First-principles data

The band of the bend of GeH bonded to three Ge (8 modes per cell) at the reacting site before the step Ge-H* + Hf(NMe2)4 → Ge-Hf(NMe2)3* + HNMe2 on Ge(100)-(2×1), with one H on each dimer atom (1.3 nm² cell) was studied in GGA-PBEsol (remark: not checked against measurements; rough, from few k-points), where its infrared intensity per cell, sum of the two in-plane polarizations equals 4400 km/mol.